Calculated properties

Task: estimate the MVS result for the intermetallic Ag6Al (0001) surface (R-3) (9.3 Å film).
Answer: density of states within about 0.2 eV of the Fermi level 0.298 states/eV per atom